Simulation summary

| Compound | Case | Method | Remark | Energy required to form the defect in charge state -2 [eV] |
|---|---|---|---|---|
| oxygen interstitial (O_i) in a-In-Ga-Zn-O with In:Ga:Zn = 4:2:3 | mean over 3 sites with 3 In + 1 Zn around the defect's anion, Fermi level at the conduction band minimum, against ½O2 | DFT-HSE06 | a learned potential made the glass; not checked against measurements, and a related check on crystals missed | -0.98 |